DFT results

When a MgAl2O4 (110) (Fd-3m)/BaMgF4 (010) (Cmc21) junction is calculated with r2SCAN+rVV10 with HSE06 band edges, the valence offset (film less substrate) is 2.94 eV and the conduction offset (film less substrate) is 0.746 eV. When a PdF4 (100) (Fdd2)/SnO2 (101) (P42/mnm) junction is calculated with r2SCAN+rVV10 with HSE06 band edges, the valence offset (film less substrate) is -0.375 eV and the conduction offset (film less substrate) is -0.272 eV. When a SiO2 (001) (P41212)/InSe (0001) (P-6m2) junction is calculated with r2SCAN+rVV10 with HSE06 band edges, the valence offset (film less substrate) is -3.20 eV and the conduction offset (film less substrate) is 3.26 eV. When an AlInN2 (100) (Pmc21) [wurtzite (11-20)]/SiGe (110) (F-43m) junction is calculated with r2SCAN+rVV10 with HSE06 band edges, the valence offset (film less substrate) is -1.62 eV and the conduction offset (film less substrate) is -0.116 eV.